Simulation summary

r²SCAN+D3(BJ) gives a (311) slab of antifluorite dilithium telluride (d$_{slab}$ = 11.8 Å) a CBM depth below vacuum of 2.2 eV. HSE06@PBE gives the (001) surface of Na3SbS4 (I-43m) (14.2 Å film) a VBM depth below vacuum of 6.9 eV.